Calculated properties

* TaMoTe3Se, sheet: r2SCAN meta-GGA alloy formation energy referenced to the corresponding TaMoTe4 and TaMoSe4 sheets 19.20 meV/atom